Computed values

Task: estimate the DFT (LDA) result for Ge2SnCl4F4 (space group C2/m) (remark: doubtful: it includes the strain energy of another functional's geometry).
Answer: E_mix (ref. Ge2SnF8 and Ge2SnCl8, both C2/m) 16.20 meV per atom

Task: estimate the r2SCAN+rVV10 result for Ge2SnClF7 (space group Cm, monoclinic).
Answer: E_mix (ref. Ge2SnF8 and Ge2SnCl8, both C2/m) 20.56 meV per atom